Calculated properties

At the HSE06 level, CaRhGa3 [I4mm] (remark: doubtful: it includes the strain energy of another functional's geometry) shows a formation energy of -0.61 eV per atom.
According to r²SCAN, Nb1 Pt1 Tl1 [F-43m] has a ρ of 13.14 g/cm³, a nearest-neighbor distance averaged over all atoms of 2.724 Å, a cell parameter a of 6.291 Å and an average Tl-site bond length (4 nearest neighbors) of 2.724 Å.
At the WC level, B1 In2 Ir2 [Immm] (1.5 GPa) shows a density of electronic states g(E) within roughly 0.2 eV on either side of the Fermi level of 0.318 states/eV per atom.
According to GAM, Li2TlBiBr6 [R-3] has a formation energy of -1.17 eV per atom.